{"compound": "PtAlSn", "space_group": "F-43m", "method": "r²SCAN", "highest phonon frequency at q = 0 for the cell used in the calculation [cm^-1]": 244.9, "mixing enthalpy with respect to Fm-3m PtSn2 and Fm-3m PtAl2 [meV per atom]": 4.815}
{"compound": "Y2GeMoO8", "space_group": "I-4", "method": "r2SCAN+D3(BJ)", "highest phonon frequency at q = 0 for the cell used in the calculation [cm^-1]": 884.9}
{"compound": "fcc rhodium", "lab value": "Poisson's ratio = 0.26 (fcc), longitudinal speed of sound = 6.194 km/s (298 K), transverse speed of sound = 3470 m/s, Debye temperature = 480 K (0 K)", "method": "GGA-PBEsol", "highest phonon frequency at q = 0 for the cell used in the calculation [cm^-1]": 237.9, "Poisson's ratio from the Hill-averaged bulk and shear moduli": 0.255, "polycrystalline longitudinal elastic wave velocity v_l [km s⁻¹]": 6.478, "transverse acoustic velocity v_T in polycrystalline form [km s⁻¹]": 3.717, "Debye temperature derived from elastic moduli [K]": 515.8}
{"compound": "C2BiSbO6", "space_group": "R3m", "method": "MACE-MPA-0+D3(BJ) (machine-learned potential)", "highest phonon frequency at q = 0 for the cell used in the calculation [cm^-1]": 1465}
{"compound": "YLuNi2Sb2", "space_group": "P-4m2", "method": "GGA-PBEsol", "highest phonon frequency at q = 0 for the cell used in the calculation [cm^-1]": 217.5, "mixing enthalpy with respect to F-43m YNiSb and F-43m LuNiSb [meV per atom]": 2.528}
{"compound": "CsAlSeS", "space_group": "Ama2", "method": "r²SCAN", "highest phonon frequency at q = 0 for the cell used in the calculation [cm^-1]": 501.0, "mixing enthalpy with respect to Ama2 CsAlS2 and Ama2 CsAlSe2 [meV per atom]": -7.752}
{"compound": "La2Au", "space_group": "Immm", "method": "MACE-MPA-0 (machine-learned potential)", "highest phonon frequency at q = 0 for the cell used in the calculation [cm^-1]": 80.31}
{"compound": "Y3In3Bi2O14", "space_group": "C2", "method": "r²SCAN", "highest phonon frequency at q = 0 for the cell used in the calculation [cm^-1]": 735.2}
{"compound": "SbPTeSe2", "space_group": "Cm", "method": "rVV10", "highest phonon frequency at q = 0 for the cell used in the calculation [cm^-1]": 307.3}
{"compound": "NiTaO4", "space_group": "F222", "system": "lattice parameters set to FeTaO4 values", "method": "PET-OMat-S (machine-learned potential)", "highest phonon frequency at q = 0 for the cell used in the calculation [cm^-1]": 857.4}
{"compound": "Cu2CoCrO4", "space_group": "C2/m", "system": "(001) plane strained biaxially by -1.2%", "method": "GGA-PBEsol", "highest phonon frequency at q = 0 for the cell used in the calculation [cm^-1]": 717.1, "maximum atom-resolved spin moment [μB]": 2.303, "elastic strain energy [meV per atom]": 2.258, "average in-plane stress (σ_xx + σ_yy)/2 (tensile > 0) [GPa]": -3.054}
{"compound": "CrMoPt4", "space_group": "P4/mmm", "method": "MACE-MPA-0 (machine-learned potential)", "highest phonon frequency at q = 0 for the cell used in the calculation [cm^-1]": 242.9}